First-principles data

Crystal & Space group & Method & Result \\
\hline
ordered MgGa$_{4.5}$Al$_{0.5}$ & #123 & DFT (r2SCAN) & average Mg Bader charge 1.58 e; average Ga Bader charge -0.43 e; average Al Bader charge 0.68 e \\
FeRu$_{3}$Al$_{4}$ & #139 & DFT (r2SCAN) & average Fe Bader charge -0.57 e; average Ru Bader charge -2.43 e; average Al Bader charge 1.96 e \\
Sr$_{2}$BiMnS$_{5}$ & #36 & DFT (r2SCAN) & average Sr Bader charge 1.56 e; average Bi Bader charge 1.33 e; average Mn Bader charge 1.21 e; average S Bader charge -1.13 e \\
ScHfAg$_{6}$ & #25 & DFT (r2SCAN) & average Sc Bader charge 1.62 e; average Hf Bader charge 1.66 e; average Ag Bader charge -0.55 e \\
ordered Ba$_{0.5}$Sr$_{0.5}$Pd & #26 & DFT (r2SCAN) & average Ba Bader charge 1.12 e; average Sr Bader charge 1.31 e; average Pd Bader charge -1.22 e \\
ScMo & #129 & DFT (r2SCAN) & average Sc Bader charge 1.16 e; average Mo Bader charge -1.16 e \\
WTeSe & #12 & r²SCAN+rVV10 & average W Bader charge 0.92 e; average Te Bader charge -0.33 e; average Se Bader charge -0.59 e \\
RbK2PdF6 & P21/c & DFT (r2SCAN) & average Rb Bader charge 0.91 e; average K Bader charge 0.90 e; average Pd Bader charge 1.60 e; average F Bader charge -0.72 e \\
Na$_{2}$Dy$_{2}$B$_{2}$TeO$_{10}$ & #14 & DFT (r2SCAN) & average Na Bader charge 0.89 e; average Dy Bader charge 2.26 e; average B Bader charge 2.41 e; average Te Bader charge 3.43 e; average O Bader charge -1.46 e \\
CuTa$_{2}$S$_{6}$ & #12 & r²SCAN+rVV10 & average Cu Bader charge 0.59 e; average Ta Bader charge 2.10 e; average S Bader charge -0.80 e \\
YbPdP & #109 & DFT (r2SCAN) & average Yb Bader charge 1.56 e; average Pd Bader charge -0.66 e; average P Bader charge -0.90 e \\
Sc$_{5}$Ge$_{2}$Sb$_{2}$ & #64 & DFT (r2SCAN) & average Sc Bader charge 1.50 e; average Ge Bader charge -1.99 e; average Sb Bader charge -1.75 e \\
Ta$_{2}$RhGa$_{3}$ & #194 & DFT (r2SCAN) & average Ta Bader charge 0.78 e; average Rh Bader charge -1.23 e; average Ga Bader charge -0.11 e \\
Zr$_{3}$NiPdAuZn$_{3}$ & #174 & DFT (r2SCAN) & average Zr Bader charge 1.61 e; average Ni Bader charge -1.41 e; average Pd Bader charge -1.55 e; average Au Bader charge -1.31 e; average Zn Bader charge -0.19 e \\
SrYIn & #62 & DFT (r2SCAN) & average Sr Bader charge 1.27 e; average Y Bader charge 1.35 e; average In Bader charge -2.62 e \\
SrCa$_{8}$Sb$_{6}$ & #148 & r²SCAN+rVV10 & average Sr Bader charge 1.41 e; average Ca Bader charge 1.40 e; average Sb Bader charge -2.10 e \\
CsRb₂AsBr₆ & #14 & r²SCAN+rVV10 & average Cs Bader charge 0.84 e; average Rb Bader charge 0.85 e; average As Bader charge 1.09 e; average Br Bader charge -0.61 e \\
Y$_{2}$Ni$_{6}$Ge$_{3}$ & #189 & DFT (r2SCAN) & average Y Bader charge 1.72 e; average Ni Bader charge -0.30 e; average Ge Bader charge -0.54 e \\
La$_{3}$BiSb$_{2}$ & #71 & r²SCAN+rVV10 & average La Bader charge 1.59 e; average Bi Bader charge -1.53 e; average Sb Bader charge -1.62 e \\
Ba3Pt3Zn & C2/m & DFT (r2SCAN) & average Ba Bader charge 1.22 e; average Pt Bader charge -1.29 e; average Zn Bader charge 0.23 e \\
CoRuF5 & C2/c & r²SCAN+U & average Co Bader charge 1.60 e; average Ru Bader charge 1.84 e; average F Bader charge -0.69 e \\
CsPaOsO$_{6}$ & #74 & DFT (r2SCAN) & average Cs Bader charge 0.91 e; average Pa Bader charge 2.99 e; average Os Bader charge 2.65 e; average O Bader charge -1.09 e \\
Ti$_{5}$Ge$_{2}$Bi & #140 & DFT (r2SCAN) & average Ti Bader charge 1.01 e; average Ge Bader charge -1.68 e; average Bi Bader charge -1.69 e \\
Ce5AmN6 & C2/m & DFT (r2SCAN) & average Ce Bader charge 1.78 e; average Am Bader charge 1.49 e; average N Bader charge -1.74 e \\